compound & space group & system & functional & calculated band gap [eV] & observed \\
\hline
AgIn$_{3}$ & P4/mmm, tetragonal & - & SG4 & 0.00 & - \\
POFCl$_{2}$ & P2$_{1}$/c, monoclinic & under 4 GPa & evGW0@PBEsol & 8.99 & - \\
SnGe$_{2}$Te$_{3}$ & Cm, monoclinic & - & DFT (PBEsol) & 0.27 & - \\
Nb$_{3}$Rh & Pm$\bar{3}$n, cubic & [110] axis strained by +1%, remaining dimensions unchanged & HSE06 hybrid DFT & 0.00 & unstrained Nb3Rh (A15, Pm-3n): band gap = 0 eV (a metal, no gap) \\
ordered Mg$_{0.25}$Cd$_{0.75}$S$_{0.5}$Se$_{0.5}$ & R3m, rhombohedral & under 3 GPa & DFT-LDA & 0.79 & - \\
In4GaAsP4 & R3m & - & r2SCAN meta-GGA & 0.52 & - \\
MoSTe & P$\bar{6}$m2, hexagonal & - & HSE06+D3(BJ) & 0.00 & - \\
SnSiGe2 & Pmm2 & -1.6% uniaxial strain along [100] & HSE06 hybrid DFT & 0.00 & - \\
Sc$_{2}$CuAgSe$_{4}$ & Cm, monoclinic & under 3 GPa & HSE06 hybrid DFT & 1.68 & - \\
Ta2BeNb3 & R-3m & - & HSE06 hybrid DFT & 0.00 & - \\
BeZnS$_{2}$ & P$\bar{4}$m2, tetragonal & under 3 GPa & SCAN & 3.42 & - \\
ordered Si$_{0.5}$Sn$_{0.5}$ & P6$_{3}$mc, hexagonal & ε$_{biax}$ = +2% in the (0001) plane, all other strains zero & r2SCAN meta-GGA & 0.33 & - \\